Simulation summary

Q: What does HSEsol give for Ag₃CuCo₂Sn₂ [R3̄m] (remark: doubtful)?
A: The DOS spin polarization near EF is -17.15 % and the maximum local spin moment is 1.956 μB.

Task: estimate the rVV10 result for a neutral Re antisite on the Se site (site 4 of 4) in Nb2WReSe8 [Pmm2] (supercell of 24 atoms).
Answer: DOS near EF (about ±0.4 eV) 0.379 states/eV per atom, total spin magnetic moment of the cell 0.000 μB and maximum local spin moment 0.000 μB

Task: estimate the r2SCAN+SOC result for neutral Ag(Pd) in ZrPdAg [P6₃/mmc] (36-atom cell, chemical potentials of the pure elements) (remark: doubtful: it includes the strain energy of another functional's geometry).
Answer: formation enthalpy 1.42 eV

Task: estimate the DFT-PBEsol result for HfZrNi₄Cu₆ [Immm].
Answer: DOS near EF (about ±0.4 eV) 0.588 states/eV per atom and mixing energy relative to ZrNi₂Cu₃ and HfNi₂Cu₃ in the P6/mmm structure -0.047 meV per atom

Task: estimate the OFR2 result for Lu substituting for Y in YFe2Ga2C [P4/mmm] (1 in 4).
Answer: DOS near EF (about ±0.4 eV) 0.605 states/eV per atom

Q: What does DFT-PBEsol give for neutral V(Cd) (6-fold site) in CdZnSiO₄ [Cm] (28-atom supercell)?
A: The average outward movement of the atoms coordinating the defect site is 0.052 angstrom and the largest atomic shift in the host crystal is 1.308 angstrom.

Task: estimate the PET-OMat-S (machine-learned potential) result for LaIr₂GaGe [P4/nmm].
Answer: bulk modulus K 140 GPa

Q: What does sX-LDA give for NpSeO₅ [P2₁/m]?
A: The net spin moment is 0.14 μB per atom.

Task: estimate the DFT-HSE06 result for the (110) surface plane of HgZnSSe [P222₁] (film thickness 16.3 Å).
Answer: electron affinity (EA) 4.40 eV

Task: estimate the PET-MAD-S 1.6 (machine-learned potential) result for Ta₂Nb [P3̄m1].
Answer: isotropic shear modulus μ (Hill approximation) 26.27 GPa, Young's modulus E in the Hill approximation 73.64 GPa, elastic stiffness constant C11 166.8 GPa, elastic stiffness constant C12 107.7 GPa, elastic stiffness constant C13 100.0 GPa and elastic stiffness constant C33 174.8 GPa

Q: What does PET-MAD-S 1.6 (machine-learned potential) give for Y₅ScAsS₅ [P1]?
A: The bulk modulus K is 89 GPa.

Q: What does DFT-r2SCAN give for LiZn₇Ag₆ [Amm2]?
A: The average nearest-neighbor distance around Zn (CN = 14) is 2.883 angstrom.

Task: estimate the DFT-r2SCAN result for SrMgPdGe₂ [I4̄m2].
Answer: formation energy per atom -0.65 eV/atom

Task: estimate the HSE06+D3(BJ) result for a 2D sheet of NiI₃ [R3̄] (layer count 1) (remark: doubtful: the cells may differ in a second way, such as a distortion that only some of them made, so their differences needn't come from the stated change).
Answer: DOS near EF (about ±0.2 eV) 0.481 states/eV per atom

Task: estimate the DFT-PBEsol result for HfTi7N4 [Imm2].
Answer: volume 12.4 Å^3/atom

Task: estimate the DFT-HSE06 result for neutral Ge(Ta) in Ta₆AlGe [Pm3̄] (32-atom supercell).
Answer: DOS near EF (about ±0.4 eV) 0.677 states/eV per atom